{"formula": "Hf1 Mg2 O6 Ti1", "sg": "R3, No. 146", "xc": "r2SCAN", "mean atomic volume [Å^3/atom]": 11}
{"formula": "TiIrRhIn", "sg": "I-4m2", "case": "-1% biaxial strain in the (001) plane", "xc": "r2SCAN", "perpendicular strain ε⊥ along the (001) normal [%]": 1.101}